Calculations on AlGeSe (C2/m) with r2SCAN+D3(BJ) yield a cell volume per atom of 24.1 Å3/atom.

With PBEsol, we obtain for AuHg2InS4 (Pmn21) a cell volume per atom of 24.5 Å3/atom.

Calculations on Ti<sub>3</sub>Pd<sub>3</sub>Ge<sub>2</sub>Si (P-62m) with r2SCAN yield a cell volume per atom of 15.2 Å3/atom.

With PBEsol, we obtain for Cu<sub>3</sub>AgGe<sub>2</sub>S<sub>6</sub> (P1) a cell volume per atom of 18.9 Å3/atom.

Calculations on Sr4MoWO8 (Cmmm) with TM yield a cell volume per atom of 14.3 Å3/atom.

Calculations on Hf<sub>3</sub>SSe<sub>3</sub>Te<sub>2</sub> (Cm) with r2SCAN+D3(BJ) yield a cell volume per atom of 26.7 Å3/atom.

With PBEsol, we obtain for K<sub>4</sub>NiO<sub>4</sub> (C2/m) a cell volume per atom of 17.4 Å3/atom.

Calculations on Ti2Zr2Se7Te (Pm) with r2SCAN+rVV10 yield a cell volume per atom of 24.7 Å3/atom.

With PET-OMat-S (machine-learned potential), we obtain for Pb<sub>2</sub>HgS<sub>3</sub> (C2/m) a cell volume per atom of 26.4 Å3/atom.

Calculations on MnFeAu<sub>4</sub>Ag<sub>12</sub> (P-1) with MACE-MPA-0 (machine-learned potential) yield a cell volume per atom of 17.6 Å3/atom.

With PET-OMAD-S (machine-learned potential), we obtain for Mg<sub>6</sub>La<sub>2</sub>Ge<sub>3</sub> (P-62m) a cell volume per atom of 23.0 Å3/atom.

Calculations on ordered Ga<sub>0.25</sub>Al<sub>0.75</sub>P<sub>0.5</sub>As<sub>0.5</sub> (Amm2) with PBEsol+D3 yield a cell volume per atom of 21.4 Å3/atom.

With r2SCAN, we obtain for NiBi (Cmcm) a cell volume per atom of 18.7 Å3/atom.

With r2SCAN, we obtain for Sr2Ni2As2N (C2/m) a cell volume per atom of 18.9 Å3/atom.

Calculations on La<sub>2</sub>AsSe (P4/mmm) with r2SCAN yield a cell volume per atom of 29.1 Å3/atom.

Calculations on Fe<sub>3</sub>Pt<sub>5</sub>CoNi (Pm) with MACE-MPA-0 (machine-learned potential) yield a cell volume per atom of 13.9 Å3/atom.

With MACE-MPA-0 (machine-learned potential), we obtain for WAu<sub>5</sub>Pd<sub>2</sub> (Fmmm) a cell volume per atom of 17.2 Å3/atom.

Calculations on BaAuIn<sub>2</sub>Si (I4mm) with PET-MAD-S 1.6 (machine-learned potential) yield a cell volume per atom of 25.2 Å3/atom.

With MACE-MPA-0 (machine-learned potential), we obtain for cubic TiAl<sub>3</sub> a cell volume per atom of 15.5 Å3/atom.

With r2SCAN, we obtain for NaSi<sub>3</sub>Ge<sub>3</sub> (Cmc2<sub>1</sub>) a cell volume per atom of 20.3 Å3/atom.

With PBEsol, we obtain for Pb<sub>5</sub>Sn<sub>2</sub>S<sub>7</sub> (P-1) a cell volume per atom of 25.1 Å3/atom.

Calculations on YPd<sub>2</sub>Zn<sub>4</sub> (P4<sub>2</sub>/mnm) with PBEsol yield a cell volume per atom of 16.3 Å3/atom.

With PET-OMat-S (machine-learned potential), we obtain for Cd<sub>6</sub>Se<sub>4</sub>TeS (C222) a cell volume per atom of 30.2 Å3/atom.

With PBEsol, we obtain for CaAgTl<sub>2</sub>Al (F222) a cell volume per atom of 24.1 Å3/atom.